First-principles data

PBEsol+DMFT gives the (10-10) surface of TaIrCo [P63/mmc] (3.7 Å film) a largest paramagnetic-state d-shell local moment at long times of 0.224 μB, a largest equal-time local magnetic moment of any d shell of 1.456 μB and an effective mass enhancement of 1.229. PBEsol+DMFT predicts that Co5GaBC [Imm2] has a largest paramagnetic-state d-shell local moment at long times of 0.761 μB, a largest equal-time local magnetic moment of any d shell of 1.585 μB and an effective mass enhancement of 1.772. PBEsol+DMFT predicts that MnRh2Si [I4/mmm] has a largest paramagnetic-state d-shell local moment at long times of 3.766 μB and a largest equal-time local magnetic moment of any d shell of 3.892 μB. PBEsol+DMFT predicts that a two-dimensional structure of Ag2CrBr6 [R-3] (thickness 1 layer) has a largest paramagnetic-state d-shell local moment at long times of 3.215 μB and a largest equal-time local magnetic moment of any d shell of 3.411 μB. PBEsol+DMFT predicts that FeCo4Pt5 [Pmmm] has a largest paramagnetic-state d-shell local moment at long times of 2.552 μB and a largest equal-time local magnetic moment of any d shell of 2.803 μB. PBEsol+DMFT predicts that a two-dimensional structure of HfTaV2S8 [P2/m] (2 ML) has a largest paramagnetic-state d-shell local moment at long times of 1.193 μB, a largest equal-time local magnetic moment of any d shell of 2.039 μB and an effective mass enhancement of 2.092. PBEsol+DMFT gives a slab model of the (110) surface of Mn2FeGa (ca. 8 Å thick, outermost gallium exchanged for aluminum) a largest paramagnetic-state d-shell local moment at long times of 3.203 μB and a largest equal-time local magnetic moment of any d shell of 3.426 μB. PBEsol+DMFT predicts that Rh3Al4 [R-3m] has a largest paramagnetic-state d-shell local moment at long times of 0.040 μB and a largest equal-time local magnetic moment of any d shell of 1.117 μB. PBEsol+DMFT gives Cr2AgSe4 [I41/amd] a largest paramagnetic-state d-shell local moment at long times of 3.115 μB and a largest equal-time local magnetic moment of any d shell of 3.359 μB. PBEsol+DMFT predicts that LaCrP2O8 [P-3] has a largest paramagnetic-state d-shell local moment at long times of 2.936 μB and a largest equal-time local magnetic moment of any d shell of 3.071 μB. PBEsol+DMFT gives Mn-site Sc in hexagonal Mn3Ge (1 of 18 replaced) a largest paramagnetic-state d-shell local moment at long times of 2.962 μB and a largest equal-time local magnetic moment of any d shell of 3.278 μB. PBEsol+DMFT gives Mn-site Ti in YMnCrSi2 [I-4m2] (1 of 5 replaced) a largest paramagnetic-state d-shell local moment at long times of 2.838 μB and a largest equal-time local magnetic moment of any d shell of 3.285 μB. PBEsol+DMFT predicts that Mg-site Fe in ilmenite MgTiO3 (1 of 8 replaced) has a largest paramagnetic-state d-shell local moment at long times of 3.798 μB and a largest equal-time local magnetic moment of any d shell of 3.831 μB. PBEsol+DMFT predicts that Rh2MoO6 [P42/mnm] has a largest paramagnetic-state d-shell local moment at long times of 0.053 μB and a largest equal-time local magnetic moment of any d shell of 1.518 μB. PBEsol+DMFT predicts that Sc3RuPt2 [P4/mmm] has a largest paramagnetic-state d-shell local moment at long times of 0.018 μB, a largest equal-time local magnetic moment of any d shell of 1.433 μB and an effective mass enhancement of 1.014. PBEsol+DMFT gives FeCo3 [Pm-3m] a largest paramagnetic-state d-shell local moment at long times of 1.768 μB and a largest equal-time local magnetic moment of any d shell of 2.358 μB.